Calculated properties

At the optB88-vdW//rev-vdW-DF2 level, the bond-breaking step CH$_3$CH$_2$I* → C$_2$H$_5$* + iodine adatom on rhodium (111) with a preadsorbed CO density of 9.9 nm⁻² (surface cell area 1.01 nm²) (remark: the same calculation in rev-vdW-DF2 missed its lab check on clean surfaces' barriers; any barrier to entering the layer is left out) shows a transition-state level on the energy profile, with the gas-phase reactant as zero of -0.01 eV.
At the optB88-vdW//rev-vdW-DF2 level, CH$_3$CCH* dissociation to CH$_3$CC* + H* on the HfN(100) surface exposing both Hf and N (remark: the same calculation in rev-vdW-DF2 missed its lab check) shows an energy barrier for the surface reaction from the adsorbed initial state of 0.95 eV and a transition-state level on the energy profile, with the gas-phase reactant as zero of -0.89 eV.
According to rev-vdW-DF2, monolayer boron phosphide on a polar monolayer of CuInP2Se6 (2×2 on 1×1 cells, the polar layer strained to fit, the polar layer's dipole towards boron phosphide, which lies on its side with the Cu) (remark: not checked against measurements) has a valence band offset (boron phosphide's edge minus the polar layer's) of 0.130 eV, a valence band edge of boron phosphide relative to the vacuum below the polar layer of -5.751 eV, a conduction band offset (boron phosphide's edge minus the polar layer's) of 0.046 eV and a conduction band edge of boron phosphide relative to the vacuum below the polar layer of -4.893 eV.
At the PBE0-D3(BJ) on r²SCAN+rVV10 geometries level, one Kr atom in LaAlO$_3$ in the amorphous state (at one cell's bottleneck, in a ring of 1 Al, 4 La and 5 O atoms, centred 1.32 Å from the nearest atom of the undisturbed glass, closest contact Kr to O 2.73 Å) (remark: not checked against measurements; a learned potential made the glass; bonds of the glass change; a lower path may be missing) shows a permeation barrier (highest point on the lowest-barrier path through the glass, relative to the free gas) of 4.83 eV.
At the r²SCAN+rVV10 level, nonpolar layered hexagonal GaN in which the layers are held flat, magnesium substitutes for 18.8% of the cations and 6.25% of the nitrogen sites are left empty to compensate (0 GPa, Ga$_{39}$Mg$_9$N$_{45}$ quasirandom supercell, single configuration) shows an effective coordination number (ECN) of Ga of 3.9, an average bond length of Ga of 1.970 angstrom, an effective coordination number (ECN) of Mg of 3.7, an average bond length of Mg of 2.052 angstrom, an effective coordination number (ECN) of N of 4.0 and an average bond length of N of 1.981 angstrom.
According to DD-PBE0 on HSE06 geometries, arsenic on the gallium site neighboring gallium on the arsenic site in cubic GaAs (charge -1, spin 1/2, about C3v symmetry, nucleus: Ga with 4 As at 2.45 to 2.46 Å, 6.11 Å from the atom with the most spin, mean of 6 alike) (remark: this charge is never the stable one) has a ∫(ρ↑ − ρ↓) dV over the atom's Voronoi cell of 0.010 electrons.
According to HSE06 on r²SCAN geometries, an O atom (bonded to 4 Zn; 2.73 Å from the defect) at an O vacancy with one H 2.6 Å away (charge -1; as H on metal; the missing O was bonded to 1 Ga and 2 Zn; the metals nearest to the vacant site are Zn at 1.4 Å, Zn at 1.5 Å, Zn at 1.8 Å, Ga at 2.5 Å and Zn at 2.9 Å) in a-GaZnO (Ga:Zn = 1:5) (remark: such values missed their lab check; a learned potential made the glass; it may ionize in a larger cell; metals trap two of the electrons, and in HSE06 such forms are almost never as stable as charge +1) has a ¹⁷O QCC (C_Q) of 3.63 MHz.
At the PBEsol level, atomic hydrogen adsorbed on the (100) surface of TiN [Fm$\bar{3}$m] (unreconstructed vicinal (501) surface, steps along [010], 10.5 Å terraces, one H per 8.4 Å of step, H at the step bonded to 1 step-foot Ti and 1 step-edge Ti) (remark: converged only to about 0.04 eV) shows a ΔΦ relative to the clean surface of 0.29 eV.
According to PBEsol on HSE06 geometries, Sb on N's site in wurtzite AlN [P63mc] (charge +1, spin 1/2, about C3v symmetry, nucleus: Al with 4 N at 1.85 to 1.95 Å and 1 Al at 2.61 Å, 4.73 Å from the atom with the most spin, mean of 3 alike) has a ∫(ρ↑ − ρ↓) dV over the atom's Voronoi cell of 0.008 electrons.
According to transition-state theory on r²SCAN+rVV10, the reaction Te-O + NH3 → Te-NH2 + H-O of one molecule with one Te-O bond in TeO$_2$ in the amorphous state (one bond chosen as representative, 1.99 Å long, coordination 4 O at the attacked Te and 2 Te at the leaving O, angle at that O 126°) (remark: not checked against measurements; a learned potential made the glass; a higher saddle may lie on the way; no tunnelling or back reaction) has a log₁₀(k$_0$/s⁻¹) at 25 °C, with the zero-point term absorbed into the prefactor k$_0$ of 14.3, a log10 of the rate constant in s⁻¹ from the pre-reaction complex at 400 °C of 3.1, a log10 per-bond rate (s⁻¹, equilibrated with 1 bar of gas, 400 °C) of -4.1, a log₁₀(k$_0$/s⁻¹) at 400 °C, with the zero-point term absorbed into the prefactor k$_0$ of 13.3, a log10 of the rate constant in s⁻¹ from the pre-reaction complex at 900 °C of 7.2 and a log10 per-bond rate (s⁻¹, equilibrated with 1 bar of gas, 900 °C) of -0.4.
At the r2SCAN level, Re$_{i}$ migration in Ti$_2$CN [I4$_1$/amd] (ordered alloy) (remark: not checked against measurements) shows an activation energy for migration in the [100] direction of 1.13 eV, a migration barrier in all three dimensions of 1.44 eV and a solution energy at the highest saddle point, relative to bulk Re of 11.32 eV.
According to r²SCAN ΔSCF on HSE06 geometries, an O atom (bonded to 1 H at 0.96 Å, 1 Al at 1.91 Å and 1 In at 2.11 Å; bonded to the added H; 0.6 Å into the amorphous In3GaZn2O8 from the interface) at an In vacancy with added 2 H (charge -1; 2.0 Å into the amorphous In3GaZn2O8 from the interface) in a stack of bilayer of a-Al$_2$O$_3$ on top of a-In$_3$GaZn$_2$O$_8$ (remark: atoms' shifts narrowly missed their lab check; one small model of the interface) has an O 1s binding energy shift with respect to the same atom without the defect of 1.50 eV.